hydroxylated α-cristobalite SiO2(101) (single silanols, 4.9 OH/nm²), loss peak (mostly the antisymmetric C-H stretch of CH3 bonded to Si) in the infrared difference spectrum (after less before, reacting groups only, field normal to the surface, 20 cm-1 line width) of the step O-SiMe3* + SiH2Cl2 → O-SiH2Cl* + SiMe3Cl (earlier: SiMe3(NMe2) binds at O-H and loses NMe2 as HNMe2), 1.6 nm² cell by r2SCAN+rVV10 (remark: not checked against measurements; the product may have lower forms) → infrared intensity lost (per cell, as that of one line of the same height) 16 km/mol
bare Mo(110), loss peak (mostly the scissor of NH2 bonded to two Mo) in the infrared difference spectrum (after less before, reacting groups only, field normal to the surface, 20 cm-1 line width) of the step NH2* → NH* + H* (earlier: NH2 is adsorbed alone), 1.1 nm² cell by r2SCAN+rVV10 (remark: not checked against measurements; the product may have lower forms) → infrared intensity lost (per cell, as that of one line of the same height) 32 km/mol
hydroxylated m-HfO2(001) with 7.6 bridging OH/nm², loss peak (mostly the O-H stretch of hydrogen-bonded OH bonded to two Hf; the highest in wavenumber of 3 such) in the infrared difference spectrum (after less before, reacting groups only, field normal to the surface, 20 cm-1 line width) of the step O-H* + (O)2HfCl2* → (O)3HfCl* + HCl (earlier: HfCl4 binds at O-H and loses Cl as HCl, then the grafted group loses Cl as HCl to another O-H; one surface proton had also moved), 1.1 nm² cell by r2SCAN+rVV10 (remark: not checked against measurements; the product may have lower forms) → infrared intensity lost (per cell, as that of one line of the same height) 2.7 km/mol